Computed values

Compound & Space group & System & Theory & Result \\
\hline
HfTiN₂S & I4mm & +1% biaxial strain in the (001) plane & PET-OMAD-S (machine-learned potential) & volume 18.2 A^3/atom \\
MgCd2ZnSe4 & Pm & at 2 GPa & DFT (PBEsol) & calculated band gap 1.10 eV \\
orthorhombic tridymite (silicon(IV) oxide) & C222₁ & +1.6% uniaxial strain along [100] & hybrid DFT (HSE06) & maximum distance from Si to its first-shell neighbors 1.610 Å; average Poisson strain 0.349 % \\
Ti₂SiC & R3m & - & LAK & N(E) within ~0.2 eV of EF 0.412 states/eV per atom; mean Fermi speed 4.986 10⁵ m/s \\
TiW intermetallic & Cmmm & - & PET-OMAD-S (machine-learned potential) & isotropic shear modulus μ (Hill approximation) 40.84 GPa; Young's modulus (Voigt–Reuss–Hill average) 114.1 GPa; Hill-averaged Poisson ratio 0.397; longitudinal sound velocity vl (polycrystalline) 4.410 km s⁻¹; transverse elastic wave velocity in the polycrystal 1.821 km s⁻¹; Debye temperature (elastic) 245.4 K \\
zirconium orthogermanate & I4₁/a & +4.5% biaxial strain in the (001) plane, other dimensions held & CHGNet 0.3.0 (machine-learned potential) & elastic strain energy 62.62 meV per atom; average in-plane normal stress (+ tensile, − compressive) 18.89 GPa \\
trigonal yttrium oxide fluoride & - & - & DFT (PBEsol) & ω_max(Γ) of the simulation cell 563.5 1/cm \\
K3H3BrCl2I3 & P1 & - & DFT (r2SCAN) & electron effective mass m* 0.42 mₑ \\
B₂NP & Pmn2₁ & - & PET-OMat-S (machine-learned potential) & formation energy -0.36 eV per atom \\
ordered Mg₀.₂₅Cd₀.₇₅Se₀.₂₅Te₀.₇₅ & P3m1 & +1.5% uniaxial strain along [11-20] & DFT (LDA) & volume 31.2 A^3/atom \\
Co4Ti3Al & Im-3m & - & DFT (r2SCAN) & lowest zone-center optical phonon frequency (negative if imaginary) 177.3 1/cm \\
AgAlSnTe4 & I-4 & - & DFT (r2SCAN) & hole effective mass (harmonic mean over directions) 0.270 mₑ \\
Sc2InGaN4 & R3m & - & r²SCAN+D3(BJ) & εs 42.4 \\
ordered GaP₀.₂As₀.₄Sb₀.₄ & Imm2 & - & DFT (r2SCAN) & electron effective mass m* 0.05 mₑ \\
InLiSn intermetallic & F4̄3m & - & hybrid DFT (HSE06) & calculated band gap 0.00 eV \\
BeHg₂TeSe₂ & Cmc2₁ & - & hybrid DFT (HSE06) & nearest-neighbor distance averaged over Se atoms 2.214 Å \\